Simulation summary

We ran hybrid DFT (HSE06) on an O vacancy with added 2 H near the interface of SiO2 on GaN(1-100) (0.7 Å into the amorphous SiO2 from interface 1) (remark: one site in one model; includes a wider rearrangement of the stack; this method missed its lab check) and found that its (+2/0) charge transition level above the VBM of GaN is 2.44 eV. We ran hybrid DFT (HSE06) on O on N's site with added H near the interface of Al2O3 on GaN(0001) (distance from interface 1 4.1 Å, within GaN, (0001) Ga-face in contact with Al₂O₃) (remark: one site in one model; one charge is only metastable; the passivant doesn't stay bonded at the defect; its depth differs with its charge; this method missed its lab check) and found that its (+2/+1) charge transition level above the VBM of GaN is 3.93 eV.